## HfPdSi [P2_1/m], (010) slab, 7.8 Å thick
GGA-PBEsol results
work function: 4.44 eV

## UIrSi3 [I4mm], (100) slab, 8.2 Å thick
PBEsol+D3(BJ) results
work function: 4.23 eV

## rock-salt neptunium monotelluride, (110) slab, 8.6 Å thick
GGA-PBEsol results
work function: 3.32 eV

## CoNi3 [R-3m], (10-10) slab, 6.4 Å thick
GGA-PBEsol results
work function: 4.86 eV

## Zr2S [P-3m1], (11-20) slab, 7.0 Å thick
GGA-PBEsol results
work function: 3.41 eV

## Cu4Al3 [R3m], (11-20) surface, 6.8 Å film
BLYP results
work function: 3.78 eV

## Hf5MoN6 [P-62m], (10-10) slab, 13.8 Å thick
rev-vdW-DF2 results
work function: 3.94 eV

## FePtNi [C2], (100) slab, 8.5 Å thick
r²SCAN results
work function: 4.94 eV

## MgIn2Ga [I-4m2], (110) slab, 4.4 Å thick
GGA-PBEsol results
work function: 4.01 eV

## Mg3La3IrPd2 [P-62m], (10-10) slab, 6.5 Å thick
r²SCAN results
work function: 2.88 eV

## Hf4Rh3Zn [I4/mmm], (100) surface, 6.9 Å film
HSE results
remark: doubtful: the cells may differ in a second way, such as a distortion that only some of them made, so their differences needn't come from the stated change
work function: 4.16 eV

## Sr2PtI, (010) film, about 9 Å thick (on the ordered crystal's own axes)
GGA-PBEsol results
work function: 2.51 eV

## AsP5, Te_P center (site 2 of 5) in a sheet, 1 in every 25 substituted
LAK results
remark: doubtful
work function: 4.02 eV

## Ba3Al4 [Immm], (010) surface, 12.7 Å film
r²SCAN results
work function: 2.68 eV

## IrIn2O6 [P4_2/mnm], (001) slab, 4.9 Å thick
LDA results
remark: doubtful
work function: 4.85 eV

## Mg3YSc3 [P63/m], (0001) surface, 13.1 Å film
HSE results
work function: 3.77 eV

## CaZn3Ge2 [C2/m], (100) slab, 14.4 Å thick
LDA results
work function: 4.37 eV

## BaIr2Sn2 [Fddd], (010) slab, 11.5 Å thick
r²SCAN results
work function: 3.72 eV

## Sc2PdCu2 [P4/mbm], (101) surface, 12.3 Å film
GGA-PBEsol results
work function: 3.28 eV

## TiTaB3 [Cmcm], (001) slab, 10.7 Å thick
r²SCAN results
work function: 4.35 eV

## AgCuIn2Bi2 [F222], (110) slab, 4.8 Å thick
LDA results
remark: doubtful
work function: 4.34 eV

## Fe3Al2 [Fdd2], (010) slab, 9.2 Å thick
GGA-PBEsol results
work function: 4.46 eV

## MgYHgTl [F-43m], (110) slab, 7.6 Å thick
r²SCAN results
work function: 3.90 eV

## MnAlSi [I4mm], (110) slab, 4.2 Å thick
HSE06+SOC results
remark: doubtful
work function: 4.13 eV